{"compound": "monoclinic MgSmBa2N3", "space_group": "Cm", "method": "r²SCAN", "density [g/cm³]": 5.49}